Calculated properties

Ag2HgGeTe3Se (Cm) by r2SCAN+rVV10 -> rms vibrational amplitude of silver along a single axis at T = 0 K 0.057 angstrom, rms vibrational amplitude of mercury along a single axis at T = 0 K 0.050 angstrom, rms vibrational amplitude of germanium along a single axis at T = 0 K 0.045 angstrom, rms vibrational amplitude of tellurium along a single axis at T = 0 K 0.044 angstrom, rms vibrational amplitude of selenium along a single axis at T = 0 K 0.048 angstrom
Ba2Se3S (P1) by r2SCAN+rVV10 -> rms vibrational amplitude of barium along a single axis at T = 0 K 0.042 angstrom, rms vibrational amplitude of selenium along a single axis at T = 0 K 0.049 angstrom, rms vibrational amplitude of sulfur along a single axis at T = 0 K 0.061 angstrom
ThP2S6 (P42/m) by r2SCAN+rVV10 -> rms vibrational amplitude of thorium along a single axis at T = 0 K 0.034 angstrom, rms vibrational amplitude of phosphorus along a single axis at T = 0 K 0.049 angstrom, rms vibrational amplitude of sulfur along a single axis at T = 0 K 0.059 angstrom
Li8PtO6 (R-3) by DFT (r2SCAN) -> rms vibrational amplitude of lithium along a single axis at T = 0 K 0.080 angstrom, rms vibrational amplitude of platinum along a single axis at T = 0 K 0.025 angstrom, rms vibrational amplitude of oxygen along a single axis at T = 0 K 0.055 angstrom
Lu2MnS4 (Fd-3m) by DFT (r2SCAN) -> rms vibrational amplitude of lutetium along a single axis at T = 0 K 0.035 angstrom, rms vibrational amplitude of manganese along a single axis at T = 0 K 0.048 angstrom, rms vibrational amplitude of sulfur along a single axis at T = 0 K 0.051 angstrom
ZnCoON (P4/nmm) by DFT (r2SCAN) -> rms vibrational amplitude of zinc along a single axis at T = 0 K 0.045 angstrom, rms vibrational amplitude of cobalt along a single axis at T = 0 K 0.038 angstrom, rms vibrational amplitude of oxygen along a single axis at T = 0 K 0.056 angstrom, rms vibrational amplitude of nitrogen along a single axis at T = 0 K 0.055 angstrom
anti-PbCl2-type Cs2Se by r2SCAN+rVV10 -> rms vibrational amplitude of cesium along a single axis at T = 0 K 0.054 angstrom, rms vibrational amplitude of selenium along a single axis at T = 0 K 0.056 angstrom
high-BaSi2O5 by DFT (r2SCAN) -> rms vibrational amplitude of barium along a single axis at T = 0 K 0.040 angstrom, rms vibrational amplitude of silicon along a single axis at T = 0 K 0.043 angstrom, rms vibrational amplitude of oxygen along a single axis at T = 0 K 0.063 angstrom